Q: What does PET-OMat-S (machine-learned potential) give for the (001) surface of CoPd2 (Immm) (12.1 Å film)?
A: The E_surf is 1.67 J/m^2.

Q: What does DFT-PBEsol give for a (101̄0)-oriented surface of TiNb₂C (titanium niobium carbide) (P6₃/mmc, hexagonal) (13.3 Å thick film)?
A: The E_surf is 2.73 J/m^2.

Task: estimate the AM05 result for a (010)-oriented surface of ScBiS₂ (scandium bismuth sulfide) (C2/c, monoclinic) (7.3 Å thick film) (remark: doubtful: it includes the strain energy of another functional's geometry).
Answer: E_surf 0.50 J/m^2

Q: What does MACE-MPA-0 (machine-learned potential) give for a GaAlNP(110) slab (Pmc2₁, orthorhombic) (6.1 Å thick film)?
A: The E_surf is 0.66 J/m^2.

Task: estimate the DFT-PBEsol result for an α-VIr(100) slab (Cmmm, orthorhombic) (11.5 Å thick film).
Answer: E_surf 3.54 J/m^2

Q: What does WC give for the (100) surface of LaZnAl (Imm2) (9.2 Å film) (remark: doubtful: it includes the strain energy of another functional's geometry)?
A: The E_surf is 1.33 J/m^2.

Task: estimate the hybrid DFT (HSE06) result for a Sc₅SbSe₅(100) slab (C2/m, monoclinic) (11.5 Å thick film) (remark: doubtful: it includes the strain energy of another functional's geometry).
Answer: E_surf 1.26 J/m^2

Task: estimate the DFT (LDA) result for a (101)-oriented surface of Rh-Sn compound RhSn₂ (I4/mcm, tetragonal) (6.4 Å thick film) (remark: doubtful: it includes the strain energy of another functional's geometry).
Answer: E_surf 1.16 J/m^2

Task: estimate the DFT-PBEsol result for a (010)-oriented surface of Sr-Au-Sn compound SrAu₂Sn₂ (P2₁/m, monoclinic) (6.9 Å thick film).
Answer: E_surf 0.78 J/m^2

Q: What does r2SCAN+SOC give for the (110) surface of Ti2NbCN2 (I4mm) (10.7 Å film)?
A: The E_surf is 1.54 J/m^2.

Task: estimate the HISS result for the (110) surface of NbVRu2 (P4/mmm) (8.2 Å film) (remark: doubtful: it includes the strain energy of another functional's geometry).
Answer: E_surf 3.13 J/m^2

Task: estimate the r2SCAN-L result for a B-tantalum pentoxide(001) slab (8.1 Å thick film) (remark: doubtful: it includes the strain energy of another functional's geometry).
Answer: E_surf 1.71 J/m^2